La12SnSi5 in Immm by r2SCAN meta-GGA -> average Bader charge of La 0.87 e, average Bader charge of Sn -2.06 e, average Bader charge of Si -1.67 e
monoclinic La2NIBr2 in C2/m by r2SCAN+rVV10 -> average Bader charge of La 1.89 e, average Bader charge of N -1.71 e, average Bader charge of I -0.67 e, average Bader charge of Br -0.70 e